We ran r2SCAN + defect scattering theory on the V$_{Lu}$–N$_{i}$ complex in LuAl$_{3}$ [Pm-3m] (remark: not checked against measurements) and found that its dilute-limit defect resistivity per at.% is 24.2 μΩ cm per at.%. We ran LAK on r2SCAN geometries on a Ga atom (bonded to 4 O; 2.35 Å from the defect) at an O vacancy (charge 0; the missing O was bonded to 3 Ga; nearest metals Ga at 1.4 Å, Ga at 1.9 Å, Ga at 2.3 Å, In at 3.4 Å and Ga at 3.7 Å) in indium gallium oxide (amorphous, 1 In per 1 Ga) (remark: such values missed their lab check; a learned potential made the glass) and found that its C_Q (e²qQ/h) of ⁷¹Ga is 18.6 MHz. When the reaction SiH2Cl* → SiH2* + Cl* (decomposition of an adsorbed fragment; the group's Cl moves to a surface Si atom that is three or more bonds from its site, and its Si atom bonds to a surface Si atom that is two bonds from its site) at the two atoms of one dimer (Si-SiH2Cl and Si-Cl) on otherwise bare Si(001)-(2×1) strained −3.0% in plane (A = 2.22 nm² per surface cell) is calculated with transition-state theory on rev-vdW-DF2//r2SCAN+rVV10 (remark: r2SCAN+rVV10 missed its lab check on barriers; a state with two lone dangling bonds may have a lower, spin-polarized form; the reference surface relaxed to a lower form), the log₁₀ of the first-order rate constant for barrier crossing at 400 °C, in s⁻¹ is 8.9 and the log₁₀ of the first-order rate constant for barrier crossing at 600 °C, in s⁻¹ is 9.5. We ran DFT-r2SCAN on Y on Hf's site next to interstitial Cu in monoclinic HfO2 [P21/c] (charge -2) and found that its atoms-in-molecules (AIM) charge of one oxygen atom 3.7 Å from the defect's center is -1.30 e, its atoms-in-molecules (AIM) charge of one hafnium atom 3.9 Å from the defect's center is 2.47 e, its atoms-in-molecules (AIM) charge of one oxygen atom 4.2 Å from the defect's center is -1.31 e and its atoms-in-molecules (AIM) charge of one oxygen atom 4.6 Å from the defect's center is -1.30 e. We ran ωB97X-D3(BJ) on the gas-phase IrH(CO)$_{3}$ + SiH$_{2}$Cl$_{2}$ → IrH(SiH$_{2}$Cl)Cl(CO)$_{3}$ oxidative addition transition state (via the spin-singlet route) and found that its interatomic distance R(Si-Cl) of the cleaving bond is 2.19 angstrom, its Mayer bond order of the scissile silicon–chlorine bond is 0.88, its r_Ir–Si (forming bond) is 2.71 angstrom, its Mayer bond index for the forming Ir-Si bond is 0.35, its r_Ir–Cl (forming bond) is 2.49 angstrom and its Mayer bond index for the forming Ir-Cl bond is 0.33. When C replacing O, plus added F, near the interface of an amorphous HfO$_{2}$ layer on amorphous InGaZnO$_{4}$ (6.1 angstroms inside the InGaZnO$_{4}$ (amorphous) from interface 1) is calculated with DFT-r2SCAN (remark: one site in one model; includes a wider rearrangement of the stack; an unsure charge correction; not checked against measurements), the F dissociation energy to interstitial F 5.0 Å into a-InGaZnO$_{4}$, E$_{F}$ at the VBM of a-InGaZnO$_{4}$ is 1.55 eV, the E$_{B}$, positive when bound, relative to interstitial F 5.0 Å deep in amorphous InGaZnO$_{4}$, E$_{F}$ at the centre of the amorphous InGaZnO$_{4}$ gap is 1.55 eV and the binding energy (positive if bound) relative to interstitial F 5.0 Å into the amorphous InGaZnO$_{4}$, Fermi level at the CBM of amorphous InGaZnO$_{4}$ is 1.55 eV. We ran harmonic transition-state theory on rev-vdW-DF2 on the reaction Si2H6* → 2 SiH3* on Ru(0001) precovered with 1.9 acac per nm² (1.59 nm² cell, acac: acetylacetonate) (remark: this method missed its lab check on clean surfaces' barriers; a bond is so stretched that an adsorbate may be little more than its pieces; the barrier may be too high, as the path starts above the reactants' lowest state; an earlier saddle may be higher) and found that its base-10 logarithm of the per-site reverse rate constant in s⁻¹ at 300 °C and unit coverages is 2.0. When an O atom (neighbours Ga at 1.82 Å (which has 4 O), Ga at 1.84 Å (4 O), Zn at 1.99 Å (4 O)) in gallium zinc oxide (amorphous, 5 Ga per 1 Zn) (quenched, defect-free, sample ID 5) is calculated with r2SCAN ΔSCF (remark: not checked against measurements; a learned potential made the glass), the O 1s binding energy relative to the average for oxygen in the defect-free film is 0.05 eV. When V$_{Cd}$ in cubic CdTe (lowest-energy configuration for each charge state) is calculated with DD-r2SCAN (remark: not checked against measurements), the triply degenerate eigenvalue of the elastic dipole tensor (q = -2, E$_{F}$ = E$_{v}$, > 0 for dilatation of the crystal) is -7.7 eV. When Al(111) with one in four surface atoms substituted by W is calculated with r2SCAN+rVV10 (remark: the added element's arrangement is assumed), the mean d-band energy of surface-layer W relative to the Fermi energy is -0.16 eV. We ran RPBE//r2SCAN+rVV10 on the reaction NH2* + HCOOH → O2CH* + NH3 (surface group's replacement) on GaN(10-10), with one NH2 on each top Ga and one H on each top N (0.99 nm² cell) (remark: not checked against measurements; a barrierless path may exist; a higher saddle may lie on the way; the saddle covers only a later part of the step) and found that its forward barrier relative to the initial state of the path is 1.00 eV and its ΔE‡ relative to separated reactants is 0.50 eV. When an In atom (bonded to 5 O; 3.70 Å from the defect) at interstitial H (charge -1; as H on metal; nearest metals In at 1.8 Å, In at 2.0 Å, Zn at 2.9 Å, Zn at 3.1 Å and In at 3.4 Å) in indium zinc oxide (amorphous, 2 In per 1 Zn) is calculated with LAK on r2SCAN geometries (remark: such values missed their lab check, which had only other elements; a learned potential made the glass; usually not the lowest form at this charge), the C_Q(¹¹⁵In) is -297 MHz. We ran ωB97M-V//ωB97X-D3(BJ) on the gas-phase dissociative ionization e⁻ + Pt(C2Me2)(CO)2 → Pt(CO)2⁺ + MeC≡CMe + 2 e⁻ (C2Me2: 2-butyne) (remark: not checked against measurements; far from the other functionals) and found that its 0 K thermochemical limit for the reaction is 9.94 eV. We ran ωB97M-V//ωB97X-D3(BJ) on the bimolecular gas-phase exchange Ta(CH$_{3}$)$_{2}$F$_{3}$ + Al(CH$_{3}$)$_{3}$ → Ta(CH$_{3}$)$_{3}$F$_{2}$ + Al(CH$_{3}$)$_{2}$F (remark: not checked against measurements) and found that its 298 K reaction enthalpy is -14.1 kJ mol⁻¹, its molar Gibbs energy change on reaction at 100 °C and a pressure of 1 bar is -15.9 kJ mol⁻¹, its molar Gibbs energy change on reaction at 200 °C and a pressure of 1 bar is -16.3 kJ mol⁻¹, its molar Gibbs energy change on reaction at 300 °C and a pressure of 1 bar is -16.6 kJ mol⁻¹ and its molar Gibbs energy change on reaction at 400 °C and a pressure of 1 bar is -17.0 kJ mol⁻¹. We ran rev-vdW-DF2 on an ordered monolayer of the thiol C10H5F17S (R-SH → RS* + ½ H2, R = 1H,1H,2H,2H-perfluorodecyl) on bare Pt(111) (3.75 molecules per nm², 1 per cell) (remark: this kind of calculation missed its lab check; such tilts were far too large) and found that its tail tilt angle θ from the surface normal is 10 deg. When a Ga atom (bonded to 5 O; 2.54 Å from the defect) at an O vacancy (charge +2; the missing O was bonded to 2 In and 1 Ga; nearest metals Ga at 2.2 Å, In at 2.5 Å, Ga at 2.5 Å, In at 2.9 Å and In at 3.5 Å) in indium gallium oxide (amorphous, 1 In per 2 Ga) is calculated with HSE06 on r2SCAN geometries (remark: such values missed their lab check; a learned potential made the glass), the C_Q (e²qQ/h) of ⁷¹Ga is -21.4 MHz. When outward diffusion of P at the W(110) surface (1.8 P atoms/nm², from its most stable site 2.15 to 4.3 Å deep to that on the surface) is calculated with BEEF-vdW on rescaled rev-vdW-DF2 geometries (remark: not checked against measurements; the saddle leads to a state with a displaced host atom; not the effective barrier, as the route passes a lower minimum that would trap the atom), the saddle-point energy relative to the initial site, ZPE not included is 0.11 eV. We ran r2SCAN on r2SCAN+rVV10 geometries on an unsupported (001) nanosheet comprising 6 cationic layers of m-ZrO$_{2}$ (P21/c) (2×1 in-plane supercell, bare slab, 2 In replacing Zr plus 1 O vacancy in a 54 Å² cell, dopants in the topmost cation layer) (remark: not checked against measurements) and found that its solution energy per In, taking up bixbyite In$_{2}$O$_{3}$ and giving off monoclinic ZrO$_{2}$ is 0.151 eV per In and its doping-induced change in the vacuum level difference (dopant-side surface minus opposite surface) is -0.55 eV. We ran binary-encounter-Bethe (BEB) theory on Hartree-Fock orbitals with an ωB97M-V threshold on gaseous Sb(vinyl)2 (name: divinylantimony) (remark: this method missed its lab check) and found that its maximum total electron ionization cross section σ$_{max}$ is 14.4 Å². When a C atom (bonded to 3 H and N; one of 4 alike) of intact adsorbed SiMe2(NMe2)2 on bare monoclinic ZrO2(-111) (coverage 0.75 per nm²) is calculated with HSE06 ΔSCF on r2SCAN+rVV10 geometries (remark: not checked against measurements), the C 1s CLS (ref.: C bonded to 3 H and 1 N in BDMADMS gas) is -0.02 eV. When one impact of a neutral 35 eV Ar atom on amorphous SiO$_{2}$ bearing F, in a rearranged configuration (normal incidence, aimed 0.1 Å from the highest Si atom, on a line passing 0.89 Å from an F 0.8 Å above the top and 0.10 Å from an Si 0.4 Å below the top, slab at 0 K, at the moment of greatest force on the projectile) is calculated with DFT-r2SCAN (remark: not checked against measurements; one trajectory, not a mean; a learned potential made the glass), the P.E. w.r.t. the resting slab and a non-interacting projectile is 9.09 eV. We ran rev-vdW-DF2 on the elementary step SiCl$_{3}$N(C(CH$_{3}$)(NCH(CH$_{3}$)$_{2}$))(CH(CH$_{3}$)$_{2}$)(ads) → iPr-amd(ads) + SiCl$_{3}$(ads) on NiSi(010) with Ni/Si termination, indexed with axes b < a < c (iPr-amd: N,N'-diisopropylacetamidinate) (remark: this method missed its lab check; a lower, chelated state may have been missed; the path may rise further; only an estimate, as no saddle converged) and found that its reaction barrier measured from the adsorbed reactant is 1.00 eV. When an O atom (neighbours Ga at 1.85 Å (which has 4 O), Zn at 2.02 Å (4 O), Ga at 2.15 Å (6 O), In at 2.17 Å (5 O); 3.77 Å from the defect) at an O vacancy (charge +2; the missing O was bonded to 1 In, 2 Ga and 1 Zn; nearest metals In at 2.0 Å, Ga at 2.0 Å, Zn at 2.2 Å, Ga at 2.4 Å and Ga at 3.4 Å) in In-Ga-Zn oxide (amorphous, 2:3:1 metal atomic ratio) is calculated with LAK ΔSCF on r2SCAN geometries (remark: not checked against measurements; a learned potential made the glass; includes a lasting rearrangement of the glass; without the cell's charged background, about 0.2 eV higher per unit of positive charge), the O 1s binding energy relative to the average for oxygen in the defect-free film is 0.25 eV. We ran detailed balance with unit sticking on r2SCAN+rVV10//rev-vdW-DF2 on SiClI$_{3}$/CoSi$_{2}$(110) with mixed Co/Si termination (remark: the same calculation in rev-vdW-DF2 missed its lab check on binding energies) and found that its lg(k$_{des}$/s⁻¹) at T = 200 °C is 4.7, its lg(k$_{des}$/s⁻¹) at T = 300 °C is 6.8 and its lg(k$_{des}$/s⁻¹) at T = 400 °C is 8.2.